Formula  System  Method  Remark  Contact hyperfine coupling to the Zn-67 nucleus [MHz]  Smallest-magnitude ⁶⁷Zn A-tensor principal component [MHz]  ⁶⁷Zn HFC tensor principal value of intermediate magnitude [MHz]  ⁶⁷Zn hyperfine coupling A_zz (largest-magnitude principal value) [MHz]
a-GaZnO (Ga:Zn = 1:2)  Zn atom (neighbours O at 1.88, 1.94, 1.97 and 2.01 Å; nearest metal Ga at 2.98 Å; 5.96 Å from the defect) at an O vacancy holding one H (charge 0; as H on metal; the missing O was bonded to 4 Zn; nearest metals Zn at 1.7 Å, Zn at 2.0 Å, Zn at 2.3 Å, Zn at 2.7 Å and Zn at 3.2 Å)  HSE06 on r2SCAN geometries  not checked against measurements; a learned potential made the glass; it may ionize in a larger cell; the isotropic part lacks core polarization; this form is never the stable one in HSE06  14.0  13.0  13.3  15.8